{"compound": "cubic HfAuCuIn", "space_group": "F4̄3m", "method": "MS2", "remark": "doubtful: it includes the strain energy of another functional's geometry", "ΔHf [eV/atom]": -0.34}
{"compound": "trigonal SrNa₂S₂", "space_group": "P3̄m1", "method": "LDA", "remark": "doubtful: it includes the strain energy of another functional's geometry", "ΔHf [eV/atom]": -1.59}
{"compound": "K2Se5", "space_group": "C2/m", "method": "r2SCAN", "ΔHf [eV/atom]": -0.69}
{"compound": "orthorhombic Cd₃Be₂Te₅", "space_group": "Imm2", "method": "PBEsol+D3(BJ)", "remark": "doubtful: it includes the strain energy of another functional's geometry", "ΔHf [eV/atom]": -0.24}
{"compound": "tetragonal CaAuMg₃", "space_group": "I4mm", "method": "MACE-MPA-0 (machine-learned potential)", "ΔHf [eV/atom]": -0.33}
{"compound": "HfZrC2", "space_group": "P4/mmm", "method": "r2SCAN", "ΔHf [eV/atom]": -1.12}
{"compound": "CaAl2Te4", "space_group": "I422", "method": "PBEsol", "ΔHf [eV/atom]": -0.73}
{"compound": "orthorhombic LuFeSi", "space_group": "Cmcm", "method": "PBEsol", "ΔHf [eV/atom]": -0.63}
{"compound": "trigonal SrBa₂As₂", "space_group": "P3̄m1", "method": "LDA", "ΔHf [eV/atom]": -1.10}
{"compound": "cubic Fe₃Cu", "space_group": "Pm3̄m", "method": "r2SCAN", "remark": "doubtful: this method may have relaxed the cell to another structure than the given one", "ΔHf [eV/atom]": 0.12}
{"compound": "rhombohedral HgInAsS", "space_group": "R3m", "method": "r2SCAN", "ΔHf [eV/atom]": -0.36}
{"compound": "AgF", "system": "two-dimensional structure", "method": "LDA", "ΔHf [eV/atom]": -0.87}
{"compound": "cubic LiZrCoSi", "space_group": "P4̄3m", "method": "r2SCAN", "ΔHf [eV/atom]": -0.40}
{"compound": "MoMg6", "space_group": "Fm-3m", "method": "LDA", "ΔHf [eV/atom]": 0.26}
{"compound": "Ga3Al4P6As", "space_group": "R3m", "method": "PET-MAD-S 1.6 (machine-learned potential)", "ΔHf [eV/atom]": -0.63}
{"compound": "RaZn2P2", "space_group": "P-3m1", "method": "r2SCAN", "ΔHf [eV/atom]": -0.70}
{"compound": "orthorhombic PbGaBO₄", "space_group": "Pnma", "method": "revTPSS", "remark": "doubtful: it includes the strain energy of another functional's geometry", "ΔHf [eV/atom]": -1.90}
{"compound": "rhombohedral LaNiPd₃In", "space_group": "R3m", "method": "PET-OMat-S (machine-learned potential)", "ΔHf [eV/atom]": -0.60}
{"compound": "C6H12N4O8Si", "space_group": "P-1", "method": "MACE-MPA-0+D3(BJ) (machine-learned potential)", "remark": "doubtful: it relaxed to a cell whose proportions differ from the given one's by over 8%", "ΔHf [eV/atom]": -0.53}
{"compound": "Zn2TeSO8", "space_group": "P-4m2", "method": "SevenNet-l3i5 (machine-learned potential)", "ΔHf [eV/atom]": -1.10}
{"compound": "monoclinic Pt₂Fe₅Pd₃", "space_group": "P2/m", "method": "HSE06", "ΔHf [eV/atom]": -0.45}
{"compound": "monoclinic Sc₃CuAu", "space_group": "P2/m", "method": "HSE06", "ΔHf [eV/atom]": -0.37}
{"compound": "Co4Pd4PtRu4", "space_group": "I4/m", "method": "PET-OMat-S (machine-learned potential)", "ΔHf [eV/atom]": 0.14}
{"compound": "cubic Ba₂IrPdO₆", "space_group": "Fm3̄m", "method": "r2SCAN", "ΔHf [eV/atom]": -1.65}
{"compound": "orthorhombic CsAgSe", "space_group": "Cmcm", "method": "r2SCAN", "ΔHf [eV/atom]": -0.84}
{"compound": "cubic PdCu₄Sn", "space_group": "F4̄3m", "method": "PBEsol", "ΔHf [eV/atom]": -0.09}
{"compound": "TiWS2Se2", "space_group": "P-3m1", "method": "r²SCAN+D3(BJ)", "ΔHf [eV/atom]": -1.03}
{"compound": "NaNbO3", "space_group": "P4mm", "experiment": "NaNbO3 (Pbcm): formation enthalpy -1315.9 kJ/mol (298 K)", "method": "WC", "ΔHf [eV/atom]": -2.58}
{"compound": "tetragonal La₅Ag₄Al", "space_group": "P4/mmm", "method": "AM05", "remark": "doubtful: it includes the strain energy of another functional's geometry", "ΔHf [eV/atom]": -0.17}
{"compound": "YAuZn2Ge", "space_group": "I4mm", "method": "PET-OMat-S (machine-learned potential)", "ΔHf [eV/atom]": -0.55}
{"compound": "monoclinic C₆H₆FNO", "space_group": "P2₁", "method": "r²SCAN+D3(BJ)", "ΔHf [eV/atom]": -0.32}
{"compound": "rhombohedral Pb₂ScBiO₆", "space_group": "R3̄", "method": "PBEsol", "ΔHf [eV/atom]": -1.70}